Calculated properties

Within r2SCAN+rVV10 with HSE06 band edges, the rutile-type RuO₂ (110)/orthorhombic Y₃TaO₇ (110) contact (remark: this method failed a lab check: a barrier's change between two metals on one substrate) is found to have an n-type SBH of 3.29 eV and a p-type SBH of 1.78 eV.
F-43m ZnTe(110) on F-43m CdSe(110), fit 2 was studied in r2SCAN+rVV10, where its separation work equals 0.23 J/m^2, its minimum distance across the interface equals 2.52 Å and its interfacial dipole equals -0.05 eV.